Task: estimate the HSEsol result for cubic NiO (remark: in its own antiferromagnetic order).
Answer: magnetic moment 0.00 μ_B/atom

Task: estimate the revTPSS result for V5Si3 in I4/mcm.
Answer: magnetic moment 0.00 μ_B/atom

Task: estimate the HSE06 result for CdI2-type TiCl2 in P-3m1, trigonal (remark: in its own antiferromagnetic order).
Answer: magnetic moment 0.00 μ_B/atom

Task: estimate the rev-vdW-DF2 result for Mn3B4 in Immm, orthorhombic.
Answer: magnetic moment 0.29 μ_B/atom